{"compound": "amorphous InGaZnO4 (a-InGaZnO4)", "system": "O atom (bonded to 2 In, 1 Ga and 1 Zn; 3.84 Å from the defect) at interstitial H (charge +1; as a hydroxyl; nearest metals Ga at 2.4 Å, Zn at 2.5 Å, In at 2.7 Å, Ga at 2.8 Å and In at 3.1 Å)", "method": "r²SCAN", "remark": "such values missed their lab check; a learned potential made the glass", "electric quadrupole coupling constant C_Q of the O-17 nucleus [MHz]": -3.36, "quadrupole asymmetry parameter η": 0.34}
{"compound": "amorphous Ga2O3 (a-Ga2O3)", "system": "O atom (bonded to 3 Ga at 1.86 to 1.94 Å) (the highest in coupling of 3 such), quenched, defect-free, sample ID 2", "method": "HSE06 on r²SCAN geometries", "remark": "such values missed their lab check; a learned potential made the glass", "electric quadrupole coupling constant C_Q of the O-17 nucleus [MHz]": 5.95}